{"compound": "amorphous Al2O3 film on amorphous InGaZnO4", "system": "O atom (bonded to 1 Fe at 1.81 Å, 1 Al at 1.88 Å and 1 Ga at 2.08 Å; bonded to the added Fe; 0.7 Å into the amorphous InGaZnO4 from the interface) at Fe on Ga's site with added H (charge +1; spin moment 5 μB; 1.6 Å into the amorphous InGaZnO4 from the interface) in a stack", "method": "r2SCAN ΔSCF on HSE06 geometries", "remark": "atoms' shifts narrowly missed their lab check; one small model of the interface; the mean of any spin-split line", "O 1s chemical shift relative to the same atom in the absence of the defect [eV]": 0.11}
{"compound": "Mo(110)-electrode/monoclinic HfO2(010)/Mo(110)-electrode structure", "system": "O atom (bonded to 4 Hf at 2.09 to 2.21 Å; 2.6 Å from the defect's centre; 4.0 Å into the monoclinic HfO2(010) from the electrode's outer plane) at interstitial O (1.5 Å outside the electrode's outer plane) in a stack", "method": "r2SCAN ΔSCF", "remark": "atoms' shifts narrowly missed their lab check; one small model of the interface; the shift's zero is unsure by a few tenths of an eV", "O 1s XPS chemical shift relative to the average binding energy 3–5.5 Å from the metal electrode in defect-free monoclinic HfO2(010) [eV]": 0.50}
{"compound": "orthorhombic HfO2(100) on amorphous Al2O3", "system": "O atom (bonded to 3 Al at 1.76 to 1.87 Å; 4.9 Å into the amorphous Al2O3 from the interface) in a stack", "method": "PBEsol ΔSCF on HSE06 geometries", "remark": "atoms' shifts narrowly missed their lab check; one small model of the interface", "O 1s XPS peak shift towards higher binding energy from the average position inside the amorphous Al2O3 [eV]": -0.46, "O 1s binding-energy shift in the initial-state approximation, referenced to the mean line inside the amorphous Al2O3 layer [eV]": -0.49, "core-hole screening contribution to the O 1s shift with respect to the average line in the interior of the amorphous Al2O3 [eV]": 0.03}
{"compound": "amorphous In-Ga mixed oxide with a molar In-to-Ga ratio of 2:1", "system": "O atom (of a hydroxyl; neighbours In at 2.15 Å (which has 5 O), In at 2.18 Å (7 O), In at 2.32 Å (5 O); H at 1.006 Å; 1.01 Å from the defect) at interstitial H (charge -1; as a hydroxyl; nearest metals Ga at 2.4 Å, In at 2.5 Å, In at 2.7 Å, In at 2.7 Å and In at 2.8 Å)", "method": "HSE06 ΔSCF on r2SCAN geometries", "remark": "a learned potential made the glass; metals trap two of the electrons, and in HSE06 such forms are almost never as stable as charge +1; without the cell's charged background, about 0.2 eV higher per unit of positive charge", "O 1s XPS binding energy shift vs. the mean over O atoms in the defect-free film [eV]": 0.63}
{"compound": "amorphous In-Ga-Zn-O (In:Ga:Zn = 1:4:1)", "system": "O atom (of a hydroxyl; neighbours Zn at 2.01 Å (which has 4 O), In at 2.16 Å (5 O); H at 0.966 Å; 0.97 Å from the defect) at interstitial H (charge -1; as a hydroxyl; nearest metals Zn at 2.7 Å, In at 2.7 Å, In at 3.1 Å, Zn at 3.2 Å and Ga at 3.3 Å)", "method": "HSE06 ΔSCF on r2SCAN geometries", "remark": "a learned potential made the glass; metals trap two of the electrons, and in HSE06 such forms are almost never as stable as charge +1; without the cell's charged background, about 0.2 eV higher per unit of positive charge", "O 1s XPS binding energy shift vs. the mean over O atoms in the defect-free film [eV]": 0.54}
{"compound": "a-In2O3", "system": "O atom (of those within 4 Å) whose 1s level changes most at an O vacancy (charge 0)", "method": "r2SCAN ΔSCF", "remark": "not checked against measurements; a learned potential made the glass; most sites may ionize in a larger cell; some sites aren't minima in HSE06; some sites include a lasting rearrangement of the glass", "average O 1s binding energy shift of 21 sites with respect to the O average in the defect-free film [eV]": 0.06, "O 1s core-level binding energy shift relative to the O average in the defect-free film (minimum over 21 sites) [eV]": -0.34, "highest O 1s core-level shift among 21 sites, relative to the mean O 1s binding energy of the defect-free film [eV]": 0.54, "intersite spread in the chemical shift of the O 1s photoelectron binding energy (1σ, 21 sites) [eV]": 0.28, "O 1s BE shift vs. the defect-free film's O mean (average of the 8 sites with 3 In as bonded neighbors) [eV]": -0.08, "O 1s BE shift vs. the defect-free film's O mean (average of the 13 sites with 4 In as bonded neighbors) [eV]": 0.14}
{"compound": "hydroxylated hexagonal La2O3(0001), with 10.0 OH per nm²", "system": "O atom (in C4H13N2OZr; bonded to H and Zr; accepting an H bond from O) of the adsorbed product of the step O-Zr(NMe2)3* + H2O → O-Zr(NMe2)2(OH)* + HNMe2 (earlier: Zr(NMe2)4 binds at O-H and loses NMe2 as HNMe2), coverage 0.83 per nm²", "method": "PBEsol ΔSCF on r2SCAN+rVV10 geometries", "remark": "its lab check passed, but had no case like this; one of several forms of this termination; the surface is metastable, as it has a lower form; the substrate's O line converged slowly; the product may have lower forms; a little less sure, as it converged slowly", "XPS chemical shift of O 1s from the substrate component [eV]": 1.99}
{"compound": "amorphous In-Ga-Zn oxide (In:Ga:Zn = 3:1:1)", "system": "O atom (of a hydroxyl; neighbours Zn at 1.91 Å (which has 5 O), In at 2.15 Å (6 O), In at 2.59 Å (6 O); H at 0.999 Å; 1.0 Å from the defect) at interstitial H (charge -1; as a hydroxyl; nearest metals Zn at 2.3 Å, In at 2.4 Å, In at 2.5 Å, In at 3.0 Å and In at 3.2 Å)", "method": "HSE06 ΔSCF on r2SCAN geometries", "remark": "a learned potential made the glass; it may ionize in a larger cell; metals trap two of the electrons, and in HSE06 such forms are almost never as stable as charge +1; without the cell's charged background, about 0.2 eV higher per unit of positive charge", "O 1s XPS binding energy shift vs. the mean over O atoms in the defect-free film [eV]": 0.74}
{"compound": "amorphous In-Zn mixed oxide with a molar In-to-Zn ratio of 5:1", "system": "O atom (neighbours Zn at 2.04 Å (which has 4 O), In at 2.07 Å (5 O), In at 2.16 Å (6 O), In at 2.52 Å (6 O); 2.38 Å from the defect) at an O vacancy (charge +2; the missing O was bonded to 4 In; nearest metals In at 2.4 Å, In at 2.4 Å, In at 2.5 Å, In at 2.6 Å and Zn at 3.7 Å)", "method": "r2SCAN ΔSCF", "remark": "not checked against measurements; a learned potential made the glass; without the cell's charged background, about 0.2 eV higher per unit of positive charge", "O 1s XPS binding energy shift vs. the mean over O atoms in the defect-free film [eV]": 0.04}
{"compound": "a-Ga2O3", "system": "O atom (of a hydroxyl; neighbours Ga at 1.99 Å (which has 5 O), Ga at 2.04 Å (5 O), Ga at 2.04 Å (5 O); H at 1.011 Å; 1.01 Å from the defect) at interstitial H (charge -1; as a hydroxyl; nearest metals Ga at 2.4 Å, Ga at 2.5 Å, Ga at 2.6 Å, Ga at 2.6 Å and Ga at 2.9 Å)", "method": "LAK ΔSCF on r2SCAN geometries", "remark": "a learned potential made the glass; metals trap two of the electrons; includes a lasting rearrangement of the glass; without the cell's charged background, about 0.2 eV higher per unit of positive charge", "O 1s XPS binding energy shift vs. the mean over O atoms in the defect-free film [eV]": 0.24}
{"compound": "monoclinic hafnium oxide", "system": "Si_Hf–Y_Hf, charge -1, atom: O with 1 Si at 1.64 Å, 1 Hf at 2.22 Å and 1 Y at 2.33 Å, 1.6 Å from the defect", "method": "HSE06 ΔSCF on r2SCAN geometries", "remark": "such values missed their lab check", "O 1s core-level shift relative to the same site in the perfect crystal [eV]": 0.42, "O 1s BE shift referenced to the mean over O sites in the pristine host [eV]": 0.16}
{"compound": "hydroxylated monoclinic ZrO2 (-111) facet with 4.5 μ-OH groups per nm²", "system": "O atom (bonded to P, and to Zr of the surface) of intact adsorbed BuPO3H2, θ = 0.75 nm⁻²", "method": "r2SCAN ΔSCF on r2SCAN+rVV10 geometries", "remark": "not checked against measurements; at best metastable, as a reacted form is lower", "core-level O 1s binding-energy shift (relative to O bonded to P in gaseous BuPO3H2) [eV]": -0.74, "initial-state part of the O 1s shift (relative to O bonded to P in gaseous BuPO3H2) [eV]": 0.73, "final-state (screening) part of the O 1s shift (relative to O bonded to P in gaseous BuPO3H2) [eV]": -1.47}
{"compound": "a-InGaZnO4 model prepared by cooling at 3 K/ps", "system": "O atom (neighbours Ga at 1.96 Å (which has 4 O), In at 2.09 Å (5 O), In at 2.17 Å (5 O), Zn at 2.25 Å (5 O); 1.8 Å from the defect) at an O vacancy (charge +2; the missing O was bonded to 2 In and 1 Ga; nearest metals In at 2.0 Å, Ga at 2.1 Å, Ga at 2.5 Å, In at 2.7 Å and Ga at 3.3 Å)", "method": "LAK ΔSCF on r2SCAN geometries", "remark": "not checked against measurements; a learned potential made the glass; without the cell's charged background, about 0.2 eV higher per unit of positive charge", "O 1s XPS binding energy shift vs. the mean over O atoms in the defect-free film [eV]": 0.44}
{"compound": "HfZrO4 (HZO)", "space_group": "Pc, No. 7", "system": "Mg_Hf–Sc_Hf, polar orthorhombic phase, Hf and Zr in alternate (001) planes, charge -1, atom: O with 1 O at 1.50 Å, 1 Sc at 2.17 Å, 1 Mg at 2.29 Å and 2 Zr at 2.31 to 2.85 Å, 2.2 Å from the defect", "method": "HSE06 ΔSCF on r2SCAN geometries", "remark": "such values missed their lab check", "O 1s core-level shift relative to the same site in the perfect crystal [eV]": 2.18, "O 1s BE shift referenced to the mean over O sites in the pristine host [eV]": 1.94}
{"compound": "β-Si3N4(0001) with 6.0 Si-H and 6.0 NH per nm²", "system": "O atom (in OH; bonded to H, and to Si of the surface; donating an H bond to N) of reacted O3 (split into OH (with H from the slab, on Si), O (on Si) and O (on N)), θ = 0.67 nm⁻²", "method": "r2SCAN ΔSCF on r2SCAN+rVV10 geometries", "remark": "not checked against measurements; other products may be lower", "BE(O 1s) − BE(O 1s, O bonded to O in O3 gas) [eV]": -5.22, "ΔBE_initial(O 1s) vs O bonded to O in gas-phase O3 [eV]": -3.76, "O 1s final-state shift with respect to O bound to O in gas-phase O3 [eV]": -1.46}
{"compound": "amorphous In-Ga mixed oxide with a molar In-to-Ga ratio of 1:5", "system": "O atom (neighbours Ga at 1.83 Å (which has 5 O), Ga at 2.00 Å (5 O), In at 2.08 Å (6 O); 2.41 Å from the defect) at interstitial H (charge -1; as H on metal; nearest metals Ga at 1.5 Å, Ga at 2.7 Å, Ga at 2.8 Å, Ga at 2.9 Å and Ga at 3.1 Å)", "method": "HSE06 ΔSCF on r2SCAN geometries", "remark": "not checked against measurements; a learned potential made the glass; usually not the lowest form at this charge; without the cell's charged background, about 0.2 eV higher per unit of positive charge", "O 1s XPS binding energy shift vs. the mean over O atoms in the defect-free film [eV]": -0.14}